Compound	Case	Method	Remark	Bader atomic charge q(Hf) in the electronic ground state [e]	Atoms-in-molecules (AIM) charge on Hf with the core vacancy present and its charge counted [e]
bare monoclinic HfO2(-111)	surface Hf atom (bonded to 6 O, and to Cl of the adsorbate; 0.9 Å below the adsorbate-free surface's top heavy atom; one of 2 alike) beside intact adsorbed SiCl4, coverage 0.76 per nm²	r2SCAN on r2SCAN+rVV10 geometries	at best metastable, as a reacted form is lower	2.65	2.77